| compound | symmetry | case | theory | ionization potential (IP) [eV] | experimental value |
|---|---|---|---|---|---|
| ottemannite tin sesquisulfide | - | (001) face | r²SCAN+rVV10 | 5.47 | Sn2S3 (Pnma): ionisation energy = 4.66 eV (single crystal, 300 K, XPS) |
| CaO2 (calcium peroxide) | I4/mmm | (001) face | r²SCAN+rVV10 | 5.67 | - |
| LiMgPO4 (lithium magnesium phosphate) | Cmcm | (010) face | r²SCAN | 7.74 | - |
| Pa3O4N2Br | R-3m | (0001) surface | GGA-PBE | 6.89 | - |
| Lu2O2S (lutetium oxysulfide) | P63/mmc | (10-10) face | r²SCAN | 5.91 | - |
| Cd3Br2 | P-3m1 | (01-11) face | r²SCAN+rVV10 | 5.39 | - |
| Hf2CO2 | P-3m1 | (0001) surface | r²SCAN | 5.23 | - |
| PtGeS | Pca21 | (100) surface | r²SCAN+rVV10 | 5.12 | - |
| hexagonal nickel selenide | P63/mmc | (11-20) face | r²SCAN | 5.51 | - |
| Cs2S (cesium sulfide) | Fm-3m | (111) face | r²SCAN+rVV10 | 2.76 | - |
| SrSF | I4/mmm | (001) face | r²SCAN | 5.58 | - |
| KSn2H | P3m1 | (11-20) face | r²SCAN+rVV10 | 4.01 | - |
| La3CuGaS7 | P63 | (10-10) face | r²SCAN | 4.85 | - |
| delafossite YCuO2 | R-3m | (01-12) surface | r²SCAN+rVV10 | 4.61 | - |
| MgPt3O6 | Cmmm | (021) face | r²SCAN | 5.98 | - |
| PtRhO2N | P21/c | (001) face | r²SCAN | 5.33 | - |